1. gaseous ZnH(NEtMe), name: (ethylmethylamido)hydridozinc: r2SCAN-D4//ωB97X-D3(BJ) (remark: not checked against measurements; the ion is at best metastable) adiabatic EA -0.16 eV, vertical electron detachment energy of the anion 0.72 eV
2. gaseous TeEt2, name: diethyltellurium: PBE0-D3(BJ)//ωB97X-D3(BJ) (remark: not checked against measurements; the ion is at best metastable) electron affinity (adiabatic, anion in loosely held pieces) -0.27 eV, E(neutral) − E(anion) at the optimised anion geometry (weakly bound fragments) 1.79 eV
3. gaseous AlEt2Cl, name: chlorodiethylaluminium: PBE0-D3(BJ)//ωB97X-D3(BJ) (remark: not checked against measurements) adiabatic EA 0.49 eV, vertical electron detachment energy of the anion 1.38 eV
4. gaseous SnMe3(dmae), name: (2-dimethylaminoethoxo)trimethyltin: ωB97M-V//ωB97X-D3(BJ) (remark: not checked against measurements; the ion is at best metastable; a dipole-bound anion wouldn't show in this basis) adiabatic EA -0.45 eV
5. gaseous BMe2(O2CH), name: (formato)dimethylborane: CCSD(T)//ωB97X-D3(BJ) (remark: not checked against measurements; the ion is at best metastable) adiabatic EA -0.18 eV, vertical electron detachment energy of the anion 1.07 eV
6. gaseous Si(CH2tBu)Cl3, name: trichloro(neopentyl)silane: B2GP-PLYP-D3(BJ)//ωB97X-D3(BJ) adiabatic EA 0.26 eV
7. gaseous SiHCl2, name: dichlorosilyl radical: PBE0-D3(BJ)//ωB97X-D3(BJ) (remark: this method's mean absolute error is over its lab check's limit) adiabatic EA 2.22 eV
8. gaseous TiF3(NH3), name: amminetrifluorotitanium: r2SCAN-D4//ωB97X-D3(BJ) (remark: not checked against measurements; a ground state's spin is unsure) electron affinity (adiabatic, anion in loosely held pieces) 0.25 eV, E(neutral) − E(anion) at the optimised anion geometry (weakly bound fragments) 1.37 eV
9. gaseous CH2FCN, name: fluoroacetonitrile: r2SCAN-D4//ωB97X-D3(BJ) (remark: not checked against measurements) AEA to a markedly elongated anion structure 0.40 eV, VDE at the anion's greatly elongated equilibrium geometry 2.88 eV
10. gaseous Al(C5Me5)Me2, name: dimethyl(pentamethylcyclopentadienyl)aluminium: B2GP-PLYP-D3(BJ)//ωB97X-D3(BJ) (remark: not checked against measurements; the ion is at best metastable) electron affinity (adiabatic, anion rearranged) -0.16 eV, E(neutral) − E(anion) at the rearranged anion geometry 0.91 eV
11. gaseous AcOtBu, name: tert-butyl acetate: r2SCAN-D4//ωB97X-D3(BJ) (remark: not checked against measurements; the ion is at best metastable) electron affinity (adiabatic, anion in loosely held pieces) 0.05 eV, E(neutral) − E(anion) at the optimised anion geometry (weakly bound fragments) 2.66 eV
12. gaseous C2H3O (SMILES [CH]1CO1): ωB97M-V//ωB97X-D3(BJ) (remark: not checked against measurements) adiabatic EA 0.50 eV
13. gaseous Ru(C2Me2)(CO)2, name: (2-butyne)dicarbonylruthenium: ωB97M-V//ωB97X-D3(BJ) (remark: not checked against measurements) adiabatic EA 1.37 eV
14. gaseous Cr(acac)2, name: bis(acetylacetonato)chromium: ωB97M-V//ωB97X-D3(BJ) (remark: not checked against measurements; spin-contaminated) adiabatic EA 0.09 eV, vertical electron detachment energy of the anion 0.36 eV
15. gaseous ZnEt(OMe), name: ethyl(methoxo)zinc: r2SCAN-D4//ωB97X-D3(BJ) (remark: not checked against measurements; the ion is at best metastable) adiabatic EA 0.00 eV, vertical electron detachment energy of the anion 0.82 eV
16. gaseous NiI, name: nickel monoiodide: r2SCAN-D4//ωB97X-D3(BJ) (remark: not checked against measurements; the double hybrid and the other functionals disagree; a ground state's spin is unsure) adiabatic EA 1.65 eV
17. gaseous AsH(OiPr), name: hydrido(isopropoxo)arsenic: ωB97M-V//ωB97X-D3(BJ) (remark: not checked against measurements) adiabatic EA 1.04 eV
18. gaseous TeO2Cl, name: chlorodioxotellurium: CCSD(T)//ωB97X-D3(BJ) adiabatic EA 4.60 eV
19. gaseous NHEt, name: ethylaminyl radical: B2GP-PLYP-D3(BJ)//ωB97X-D3(BJ) adiabatic EA 0.51 eV
20. gaseous CF3SO3: ωB97M-V//ωB97X-D3(BJ) (remark: not checked against measurements) adiabatic EA 5.32 eV
21. gaseous MoO2Cl, name: chlorodioxomolybdenum: r2SCAN-D4//ωB97X-D3(BJ) (remark: not checked against measurements; a ground state's spin is unsure) adiabatic EA 2.33 eV, vertical electron detachment energy of the anion 2.65 eV
22. gaseous Ni(CO)3(NMe3), name: tricarbonyl(trimethylamine)nickel: r2SCAN-D4//ωB97X-D3(BJ) (remark: not checked against measurements) electron affinity (adiabatic, anion in loosely held pieces) 0.72 eV, E(neutral) − E(anion) at the optimised anion geometry (weakly bound fragments) 1.59 eV
23. gaseous Sn(OiPr), name: isopropoxotin: ωB97M-V//ωB97X-D3(BJ) (remark: not checked against measurements) adiabatic EA 0.92 eV
24. gaseous AlHFCl, name: chlorofluorohydridoaluminium: CCSD(T)//ωB97X-D3(BJ) (remark: not checked against measurements) adiabatic EA 0.72 eV, vertical electron detachment energy of the anion 1.79 eV
25. gaseous Rh(PMe3), name: (trimethylphosphine)rhodium: ωB97M-V//ωB97X-D3(BJ) (remark: not checked against measurements; unsure, as CCSD(T) disagrees; more diffuse functions might bind the anion more; the ion is at best metastable) adiabatic EA -0.02 eV, vertical electron detachment energy of the anion 0.12 eV
26. gaseous RhCp(NMe3), name: (cyclopentadienyl)(trimethylamine)rhodium: PBE0-D3(BJ)//ωB97X-D3(BJ) (remark: not checked against measurements; a ground state's spin is unsure; the ion is at best metastable; a dipole-bound anion wouldn't show in this basis) adiabatic EA -0.04 eV
27. gaseous NbCl, name: niobium monochloride: r2SCAN-D4//ωB97X-D3(BJ) (remark: not checked against measurements; a ground state's spin is unsure) adiabatic EA 1.16 eV, vertical electron detachment energy of the anion 1.31 eV
28. gaseous Ni(CO)3(thf), name: tricarbonyl(tetrahydrofuran)nickel: ωB97M-V//ωB97X-D3(BJ) (remark: not checked against measurements) electron affinity (adiabatic, anion in loosely held pieces) 0.82 eV, E(neutral) − E(anion) at the optimised anion geometry (weakly bound fragments) 1.26 eV
29. gaseous SiO, name: silicon monoxide: B2GP-PLYP-D3(BJ)//ωB97X-D3(BJ) (remark: not checked against measurements; more diffuse functions might bind the anion more) adiabatic EA 0.05 eV, vertical electron detachment energy of the anion 0.07 eV
30. gaseous In(NHMe)2, name: bis(methylamido)indium: ωB97M-V//ωB97X-D3(BJ) (remark: not checked against measurements) adiabatic EA 1.91 eV
31. gaseous H2CN, name: methaniminyl radical: B2GP-PLYP-D3(BJ)//ωB97X-D3(BJ) adiabatic EA 0.49 eV
32. gaseous MeSO3H, name: methanesulfonic acid: B2GP-PLYP-D3(BJ)//ωB97X-D3(BJ) (remark: not checked against measurements) electron affinity (adiabatic, anion in loosely held pieces) 0.14 eV, E(neutral) − E(anion) at the optimised anion geometry (weakly bound fragments) 4.03 eV